Calculated properties

Ti$_{2}$MoGe$_{2}$Si$_{4}$, thin film exposing the (001) face, about 13 Å thick (on the ordered crystal's own axes), with Sn for the outermost Si
functional: HSEsol
density of states within about 0.2 eV of the Fermi level: 0.237 states/eV per atom
spin polarisation near the Fermi level: -2.39 %
largest spin moment on one atom: 1.082 μB

Sc$_{2}$SbS [R3m], (11$\bar{2}$0)-oriented surface, 5.6 Å film
functional: mBEEF
density of states within about 0.2 eV of the Fermi level: 0.610 states/eV per atom